Simulation summary

* Mo2PbBaO6 [Fm-3m]: HSE06 (remark: doubtful: the cell and its end members may not have kept one structure) mixing energy relative to BaMoO3 and PbMoO3 in the Pm-3m structure 0.337 meV/atom